Formula; Symmetry; System; Method; Remark; Solution energy E_sol excluding zero-point energy [eV]; Heat of solution with the ZPE correction calculated in r2SCAN [eV]
HfB2; #191; N at an interstitial site, most stable site, N next to 2 B, N taken from NH3 with release of H2; PBEsol on rescaled r2SCAN geometries; not checked against measurements; 4.73; 4.34